monoclinic Ba2SrCaS4 (space group P2/m, monoclinic) by r²SCAN -> compression modulus 50 GPa
monoclinic ordered Pb2Se2.5S0.5 (space group C2/m, monoclinic) by r²SCAN (remark: doubtful: it relaxed to a cell whose proportions differ from the given one's by over 8%) -> volume 30.7 A^3/atom
triclinic NaC9H7O7 (space group P-1, triclinic), -1.5% uniaxial strain along [001] by LDA (remark: doubtful) -> directionally averaged hole effective mass (harmonic mean) 2.796 mₑ
BaSeF6 (space group C2), on the lattice of BaSF6 by PBEsol -> median energy of optical transitions 9.326 eV
C12H8Br2AuN4 (space group P-1), at 5 GPa by rVV10 (remark: doubtful: the average over energy may be far from the value at the Fermi level itself, and can even change the other way) -> mean density of states in a window of roughly ±0.4 eV centred on EF 0.104 states/eV per atom
orthorhombic TaCo6Ti5 (space group Cmmm, orthorhombic), at 10 GPa by PBEsol+SOC -> mean density of states in a window of roughly ±0.4 eV centred on EF 1.227 states/eV per atom, maximum local spin moment 0.461 μB, largest absolute orbital contribution to an atom's magnetic moment 0.027 μB
trigonal Ru3CuAl6 (space group P3m1, trigonal) by r²SCAN -> theoretical density 5.750 g/cm^3, mean nearest-neighbor separation 2.490 Å, lattice parameter a 4.177 Å, length of lattice vector c 10.10 Å, ⟨dNN⟩ (Ru site, 11-fold coordination) 2.637 Å
cubic Ba3SnO5 (space group P-43m, cubic) by LDA (remark: doubtful) -> directionally averaged hole effective mass (harmonic mean) 1.010 mₑ
NiMo (space group Pm-3m) by revTPSS -> enthalpy of formation 0.28 eV per atom
rhombohedral CdGd3O (space group R-3m, rhombohedral), -2% uniaxial strain along [0001] by HISS -> maximum local spin moment 7.075 μB
trigonal La2GeBr2 (space group P-3m1, trigonal) by HSE06+D3(BJ) -> calculated lowest direct bandgap 0.821 eV
monoclinic Cr2Ga2SeS5 (space group Cm, monoclinic), no spin by rev-vdW-DF2 -> volume 17.8 A^3/atom
Ca2Ir2Al7Cd (space group P2/m) by HSE06 -> enthalpy of formation -0.58 eV per atom
trigonal Pd9AuSn2 (space group P-3m1, trigonal) by PBEsol -> calculated energy gap 0.00 eV
HfZr4C4P (space group I4/mmm) by r²SCAN -> volume 14.1 A^3/atom
tetragonal BaPbIrGe2 (space group I4mm, tetragonal) by SevenNet-l3i5 (machine-learned potential) -> lowest q = 0 optical phonon frequency ν_opt (minus sign if imaginary) 36.83 cm-1
tetragonal BeCu2GeS4 (space group I-4, tetragonal), -0.5% biaxial strain in the (001) plane by r²SCAN -> median energy of optical transitions 5.482 eV, strain energy 0.406 meV/atom, average in-plane stress (tensile positive) -0.624 GPa
rhombohedral MgB2GeO6 (space group R-3, rhombohedral), at 8 GPa by r²SCAN -> volume 8.3 A^3/atom
orthorhombic ZrTa2NiSi4 (space group Pmm2, orthorhombic), at 3 GPa by HSE06 (remark: doubtful) -> mean density of states in a window of roughly ±0.2 eV centred on EF 0.306 states/eV per atom
BaBi4O6Br2 (space group I4/mmm) by BEEF-vdW -> mean density of states in a window of roughly ±0.4 eV centred on EF 0.212 states/eV per atom
orthorhombic Fe4Co3PdB4 (space group Amm2, orthorhombic) by PBEsol -> net spin moment 0.82 μB/atom
Mg3HgZn4Se8 (space group P3m1), -1% biaxial strain in the (0001) plane by PBEsol -> volume 24.3 A^3/atom
monoclinic Li2Ga2SiS6 (space group Cc, monoclinic) by r2SCAN+SOC -> electron effective mass m* 0.47 mₑ
trigonal CrVZrN3 (space group P3m1, trigonal) by PBEsol -> volume 9.6 A^3/atom